Computed values

transition state of the gas-phase reaction MoH2Cp2 + SiH(OSiH3)3 → MoH(Si(OSiH3)3)Cp2 + H2, singlet path; second reactant: a molecular model of a hydride; surface modeled: silica
functional: ωB97X-D3(BJ)
interatomic distance of the nascent H-H bond: 0.77 Å
Mayer BO (H-H, forming): 0.86